DFT results

At the LDA on PBEsol geometries level, random substitution of hafnium by tungsten in cubic hafnium mononitride in Fm-3m (defect-to-lattice-site ratio 2.9:100, corresponding to 6% of the hafnium positions) shows a N(EF) of 0.29 states/(eV atom).

According to PBEsol on rescaled r2SCAN geometries, a freestanding 0.81-nm-diameter nanowire oriented along the [111] direction of cubic IrAl in Pm-3m (20 atoms per unit cell, composition Al10Ir10) has a N(EF) of 0.604 states/(eV atom).

According to r2SCAN meta-GGA, an unsupported (100) film with a thickness of 1.1 nm, made of cubic molybdenum in Im-3m (7-atomic-layer-thick film) (remark: magnetic here, unlike the bulk, perhaps spuriously; functionals differ widely on its moments) has a N(EF) of 0.771 states/(eV atom).

According to GGA-PBEsol, randomly placed N vacancies in TaN in P-6m2 (11.8 per 100 lattice sites, or 24% of the N sites) has a N(EF) of 0.29 states/(eV atom).

According to GGA-PBEsol, random substitution of silicon by carbon in orthorhombic nickel monosilicide in Pnma (defect-to-lattice-site ratio 12.0:100, corresponding to 24% of the silicon positions) (remark: many defects may have changed form on relaxing; not fully relaxed) has a N(EF) of 0.33 states/(eV atom).

At the LDA on PBEsol geometries level, randomly placed Ti vacancies in Al3Ti in I4/mmm (D022 structure, 3.1 per 100 lattice sites, or 12% of the Ti sites) shows a N(EF) of 0.44 states/(eV atom).

According to r2SCAN on PBEsol geometries, vacancies created by randomly removing Ru atoms in cubic ruthenium monosilicide in Pm-3m (defect-to-lattice-site ratio 11.8:100, corresponding to 24% of the ruthenium positions) has a N(EF) of 0.25 states/(eV atom).

At the RPBE on rescaled r2SCAN geometries level, a freestanding 1.33-nm-diameter nanowire oriented along the [110] direction of cubic gold in Fm-3m (23-atom repeat unit) shows a N(EF) of 0.292 states/(eV atom).